First-principles data

r²SCAN with semicore states gives an O atom (bonded to 2 Ga and 1 Zn at 1.88 to 1.97 Å) in non-crystalline InGaZnO₄ formed by cooling at 3 kelvin per picosecond (defect-free, quenched sample 2) (remark: such values missed their lab check; a learned potential made the glass) a quadrupole coupling C_Q of ¹⁷O of 4.82 MHz.